Calculated properties

According to DFT-HSE06, Li3La5Bi3FeV4O24 (P1) has an enthalpy of formation of -2.53 eV per atom.